DFT results

According to PBEsol+D3, the (100) surface of In3AsSb2 [Imm2] (6.9 Å slab) has a CBM depth below vacuum of 4.27 eV.

According to PBE+SOC, a sheet of ReMo2VS8 has an ionization potential (IP) of 5.76 eV.

At the PBEsol level, the (11-20) surface of GaZnPtSr [R3m] (4.4 Å slab) shows a surface energy of 0.94 J/m2.

At the PBEsol level, the neutral Al vacancy (site 1 of 3) in ordered In0.5Al0.5Sb [Cm] (36 atoms per supercell) shows an average nearest-neighbor outward relaxation at the defect site of -0.342 Å and a displacement d_max of the most displaced host atom of 0.621 Å.

At the PBE level, the (0001) surface of Ag2Li [P-3m1] (6.8 Å slab) shows a vacuum work function of 4.17 eV.

According to r²SCAN, the (11-20) surface of Ca2Cl3Br [P-6m2] (4.7 Å film) has a CBM depth below vacuum of 1.63 eV.

According to PBEsol, the (11-20) surface of ordered In0.2Ga0.8As [R3m] (4.1 Å slab) has a surface energy of 0.51 J/m2.

According to r2SCAN+D3(BJ), a sheet of 1T-stannic selenide (number of layers: 2) has an ionization potential (IP) of 6.30 eV.

At the r²SCAN level, Ca on the Y site in AgYMg [P31m] (substituted fraction x = 1/9) shows a substitutional energy of 0.20 eV.

According to MACE-MPA-0 (machine-learned potential), the (100) surface of BiInCuZr [P4/nmm] (6.3 Å slab) has a surface energy of 0.73 J/m2.

According to LDA, the (11-20) surface of In2Al3Sb5 [R3m] (8.9 Å film) (remark: doubtful: it includes the strain energy of another functional's geometry) has a surface energy of 0.60 J/m2.

At the PBEsol level, the (11-20) surface of ordered Sc0.5Al0.5N [P3m1] (6.7 Å slab) shows a CBM depth below vacuum of 2.18 eV.

According to rigid-ion Morse (force field), Mg2GeO4 [I-42d] has a C44 of 60.28 GPa and a νH of 0.362.

At the rev-vdW-DF2 level, a sheet of 2H-tungsten(IV) telluride (1-layer slab) shows an ionization potential (IP) of 4.91 eV.

At the HSE06@PBE level, the (100) surface of ordered Ga0.2Al0.8As [Imm2] (4.0 Å slab) shows a calculated band gap Eg of 2.53 eV.

At the PBEsol level, Ni on the Si site in WGeSi [P4/nmm] (substituted fraction x = 1/8) shows a substitutional energy of 1.30 eV.